FeAuO2 (space group R-3m) / DFT (r2SCAN) / E_form: -1.0 eV/atom
Mn2TlAsTe (space group P4/mmm) / DFT (r2SCAN) / E_form: -0.4 eV/atom
K2Pt4Ge2F (space group R-3m) / DFT (r2SCAN) / E_form: -1.0 eV/atom
Cs2Ni(PO4)(OH) (space group P21) / DFT (r2SCAN) / E_form: -1.9 eV/atom
BaV3S6I2 (space group P321) / DFT (r2SCAN) / E_form: -1.3 eV/atom
Ti4Fe9Ga3 (space group Pm-3m) / DFT (PBE) / E_form: -0.3 eV/atom
Li6NbPS8 (space group F-43m) / DFT (r2SCAN) / E_form: -1.2 eV/atom
RbKNb2O6 (space group R3m) / r²SCANh / E_form: -2.7 eV/atom
TiCrB4 (space group Pbam) / DFT (r2SCAN) / E_form: -0.6 eV/atom
GdMg4Ag5 (space group P4/m) / DFT (r2SCAN) / E_form: -0.2 eV/atom
Na2NiPdO4 (space group P2/m) / r²SCAN+U / E_form: -1.3 eV/atom
α-lithium aluminium oxide / hybrid DFT (HSE06) / E_form: -2.8 eV/atom [measured: LiAlO2 (phase not stated): formation enthalpy = -284.5 kcal/mol]
Ag2ZnGeTe4 (space group I-42m) / r²SCAN+rVV10 / E_form: -0.2 eV/atom
VIr3 (space group P63/mmc) / DFT (PBE) / E_form: -0.5 eV/atom
NaAlH2 (space group C2/m) / DFT (r2SCAN) / E_form: -0.1 eV/atom
TiSiS (space group P4/nmm) / DFT (r2SCAN) / E_form: -1.1 eV/atom